MgHf2Co3 in P4/mmm
functional: r2SCAN
field gradient Vzz (Mg): -0.39 ×10²¹ V/m²
field gradient's asymmetry (Mg): 0.00
quadrupole coupling size (Mg): 1.88 MHz
highest NQR line (Mg): 0.563 MHz
field gradient Vzz (Hf): 5.08 ×10²¹ V/m²
field gradient's asymmetry (Hf): 0.00

Bi2InNbO7 in Imma, No. 74
functional: r2SCAN
field gradient Vzz (In): 11.9 ×10²¹ V/m²
field gradient's asymmetry (In): 0.62
quadrupole coupling size (In): 222 MHz
highest NQR line (In): 35.8 MHz
field gradient Vzz (Nb): 8.25 ×10²¹ V/m²
field gradient's asymmetry (Nb): 0.02

Sr2Cr2OSe2F2 in I4/mmm, No. 139
functional: r2SCAN
field gradient Vzz (Se): -0.94 ×10²¹ V/m²
field gradient's asymmetry (Se): 0.00
field gradient Vzz (F): 0.74 ×10²¹ V/m²
field gradient's asymmetry (F): 0.00

MoSiP3O11 in R-3c
functional: r2SCAN+U
field gradient Vzz (P): -5.48 ×10²¹ V/m²
field gradient's asymmetry (P): 0.91

Y2FeSn6 in Cmmm, No. 65
functional: r2SCAN
field gradient Vzz (Y): -0.76 ×10²¹ V/m²
field gradient's asymmetry (Y): 0.76
field gradient Vzz (Fe): -1.67 ×10²¹ V/m²
field gradient's asymmetry (Fe): 0.38

RuVCl6 in P31m
functional: r2SCAN+U+rVV10
field gradient Vzz (Ru): 14.5 ×10²¹ V/m²
field gradient's asymmetry (Ru): 0.57
quadrupole coupling size (Ru): 162 MHz
highest NQR line (Ru): 46.0 MHz
field gradient Vzz (V): 4.28 ×10²¹ V/m²
field gradient's asymmetry (V): 0.08

ZrTiNi2 in P2_1/m, No. 11
functional: r2SCAN
field gradient Vzz (Zr): -1.91 ×10²¹ V/m²
field gradient's asymmetry (Zr): 0.80
quadrupole coupling size (Zr): 8.11 MHz
highest NQR line (Zr): 2.22 MHz
field gradient Vzz (Ti): 1.43 ×10²¹ V/m²
field gradient's asymmetry (Ti): 0.37

BaYCo4P4 in P4/mmm
functional: r2SCAN
field gradient Vzz (Ba): -10.1 ×10²¹ V/m²
field gradient's asymmetry (Ba): 0.00
quadrupole coupling size (Ba): 57.5 MHz
highest NQR line (Ba): 28.8 MHz
field gradient Vzz (Y): -1.64 ×10²¹ V/m²
field gradient's asymmetry (Y): 0.00

Rb4NaF6 in R-3c
functional: r2SCAN
field gradient Vzz (Na): -0.06 ×10²¹ V/m²
field gradient's asymmetry (Na): 0.00
quadrupole coupling size (Na): 0.150 MHz
highest NQR line (Na): 0.075 MHz
field gradient Vzz (F): 7.12 ×10²¹ V/m²
field gradient's asymmetry (F): 0.08

LaYMn2Si2C in Cm, No. 8
functional: r2SCAN
field gradient Vzz (La): -5.19 ×10²¹ V/m²
field gradient's asymmetry (La): 0.94
quadrupole coupling size (La): 25.9 MHz
highest NQR line (La): 5.01 MHz
field gradient Vzz (Y): -3.88 ×10²¹ V/m²
field gradient's asymmetry (Y): 0.64

Na2SnSiO4(CO3) in P2_1/m, No. 11
functional: r2SCAN
field gradient Vzz (Si): -1.15 ×10²¹ V/m²
field gradient's asymmetry (Si): 0.35
field gradient Vzz (C): 2.94 ×10²¹ V/m²
field gradient's asymmetry (C): 0.46

CaRhGe3 in I4mm, No. 107
functional: r2SCAN
field gradient Vzz (Ca): 0.64 ×10²¹ V/m²
field gradient's asymmetry (Ca): 0.00
quadrupole coupling size (Ca): 0.629 MHz
highest NQR line (Ca): 0.135 MHz
field gradient Vzz (Rh): -1.14 ×10²¹ V/m²
field gradient's asymmetry (Rh): 0.00

Cs7Au5O2 in Immm, No. 71
functional: r2SCAN
field gradient Vzz (O): 10.6 ×10²¹ V/m²
field gradient's asymmetry (O): 0.06
quadrupole coupling size (O): 6.58 MHz
highest NQR line (O): 1.97 MHz

ScZrZnIn in Pmmm
functional: r2SCAN
field gradient Vzz (Sc): 2.02 ×10²¹ V/m²
field gradient's asymmetry (Sc): 0.22
quadrupole coupling size (Sc): 10.7 MHz
highest NQR line (Sc): 2.29 MHz
field gradient Vzz (Zr): -1.13 ×10²¹ V/m²
field gradient's asymmetry (Zr): 0.93

VFe2Ni in P4/mmm, No. 123
functional: r2SCAN
field gradient Vzz (Ni): -0.74 ×10²¹ V/m²
field gradient's asymmetry (Ni): 0.00
quadrupole coupling size (Ni): 2.89 MHz
highest NQR line (Ni): 1.44 MHz

NbMnP in Pnma, No. 62
functional: r2SCAN
field gradient Vzz (Nb): -2.61 ×10²¹ V/m²
field gradient's asymmetry (Nb): 0.08
quadrupole coupling size (Nb): 20.2 MHz
highest NQR line (Nb): 3.37 MHz
field gradient Vzz (Mn): 2.04 ×10²¹ V/m²
field gradient's asymmetry (Mn): 0.31

Sc2Ir2GaAl3 in Cm, No. 8
functional: r2SCAN
field gradient Vzz (Ga): 4.55 ×10²¹ V/m²
field gradient's asymmetry (Ga): 0.11
quadrupole coupling size (Ga): 18.8 MHz
highest NQR line (Ga): 9.43 MHz

Sr3Rh4Ga4 in I-43m
functional: r2SCAN
field gradient Vzz (Sr): -11.7 ×10²¹ V/m²
field gradient's asymmetry (Sr): 0.00
quadrupole coupling size (Sr): 86.4 MHz
highest NQR line (Sr): 14.4 MHz
field gradient Vzz (Rh): -5.02 ×10²¹ V/m²
field gradient's asymmetry (Rh): 0.00

V2Mo2Al in C2/m, No. 12
functional: r2SCAN
field gradient Vzz (V): 1.53 ×10²¹ V/m²
field gradient's asymmetry (V): 0.65
quadrupole coupling size (V): 1.92 MHz
highest NQR line (V): 0.394 MHz
field gradient Vzz (Mo): 3.46 ×10²¹ V/m²
field gradient's asymmetry (Mo): 0.14

hexagonal potassium hexafluoromanganate(IV)
functional: r2SCAN+U
field gradient Vzz (Mn): 0.22 ×10²¹ V/m²
field gradient's asymmetry (Mn): 0.00
quadrupole coupling size (Mn): 1.75 MHz
highest NQR line (Mn): 0.524 MHz

Tl3YSc2Se6 in C2/m, No. 12
functional: r2SCAN+rVV10
field gradient Vzz (Y): 1.32 ×10²¹ V/m²
field gradient's asymmetry (Y): 0.58
field gradient Vzz (Sc): 0.164 ×10²¹ V/m²
field gradient's asymmetry (Sc): 0.28
quadrupole coupling size (Sc): 0.874 MHz
highest NQR line (Sc): 0.186 MHz

BaMg2Zn2Sn2 in R-3m, No. 166
functional: r2SCAN
field gradient Vzz (Ba): -1.22 ×10²¹ V/m²
field gradient's asymmetry (Ba): 0.00
quadrupole coupling size (Ba): 6.93 MHz
highest NQR line (Ba): 3.47 MHz
field gradient Vzz (Mg): 0.12 ×10²¹ V/m²
field gradient's asymmetry (Mg): 0.00

CaLaFe2Ge4 in P1, No. 1
functional: r2SCAN
field gradient Vzz (Ca): 0.37 ×10²¹ V/m²
field gradient's asymmetry (Ca): 0.64
quadrupole coupling size (Ca): 0.364 MHz
highest NQR line (Ca): 0.075 MHz
field gradient Vzz (La): -2.38 ×10²¹ V/m²
field gradient's asymmetry (La): 0.42

Rb3Pb2NiF9 in P-3m1
functional: r2SCAN+U
field gradient Vzz (Pb): -1.51 ×10²¹ V/m²
field gradient's asymmetry (Pb): 0.03
field gradient Vzz (Ni): -0.007 ×10²¹ V/m²
field gradient's asymmetry (Ni): 0.12
quadrupole coupling size (Ni): 0.027 MHz
highest NQR line (Ni): 0.013 MHz

KCu4(PO4)3 in P-1
functional: r2SCAN+U
field gradient Vzz (K): -1.73 ×10²¹ V/m²
field gradient's asymmetry (K): 0.75
quadrupole coupling size (K): 2.52 MHz
highest NQR line (K): 1.37 MHz

CoMn2Br6 in C2/m, No. 12
functional: r2SCAN+U+rVV10
field gradient Vzz (Co): -7.39 ×10²¹ V/m²
field gradient's asymmetry (Co): 0.15
quadrupole coupling size (Co): 75.1 MHz
highest NQR line (Co): 16.1 MHz
field gradient Vzz (Mn): -2.77 ×10²¹ V/m²
field gradient's asymmetry (Mn): 0.02

Ni2Ir2Cu in P-1
functional: r2SCAN
field gradient Vzz (Cu): 1.18 ×10²¹ V/m²
field gradient's asymmetry (Cu): 0.25
quadrupole coupling size (Cu): 6.28 MHz
highest NQR line (Cu): 3.18 MHz

Zr6Rh2N in P2_1/c, No. 14
functional: r2SCAN
field gradient Vzz (Rh): 12.1 ×10²¹ V/m²
field gradient's asymmetry (Rh): 0.11
field gradient Vzz (N): 0.61 ×10²¹ V/m²
field gradient's asymmetry (N): 0.84
quadrupole coupling size (N): 0.303 MHz
highest NQR line (N): 0.292 MHz

BaAgF5 in P-1, No. 2
functional: r2SCAN
field gradient Vzz (Ag): -26.1 ×10²¹ V/m²
field gradient's asymmetry (Ag): 0.06
field gradient Vzz (Ba): 9.24 ×10²¹ V/m²
field gradient's asymmetry (Ba): 0.39
quadrupole coupling size (Ba): 52.7 MHz
highest NQR line (Ba): 27.0 MHz

Zn2BeWN4 in Pmn2_1, No. 31
functional: r2SCAN
field gradient Vzz (Zn): 2.95 ×10²¹ V/m²
field gradient's asymmetry (Zn): 0.92
quadrupole coupling size (Zn): 8.70 MHz
highest NQR line (Zn): 2.33 MHz
field gradient Vzz (Be): 0.095 ×10²¹ V/m²
field gradient's asymmetry (Be): 0.67

Rb2CaMnF6 in Fm-3m
functional: r2SCAN+U
field gradient Vzz (Rb): 0.00 ×10²¹ V/m²
field gradient Vzz (Ca): 0.00 ×10²¹ V/m²
field gradient Vzz (Mn): 0.00 ×10²¹ V/m²
field gradient Vzz (F): 3.28 ×10²¹ V/m²
field gradient's asymmetry (F): 0.00

EuCuGa3 in I4mm, No. 107
functional: r2SCAN
field gradient Vzz (Eu): 7.03 ×10²¹ V/m²
field gradient's asymmetry (Eu): 0.08
quadrupole coupling size (Eu): 154 MHz
highest NQR line (Eu): 46.0 MHz
field gradient Vzz (Cu): -0.50 ×10²¹ V/m²
field gradient's asymmetry (Cu): 0.20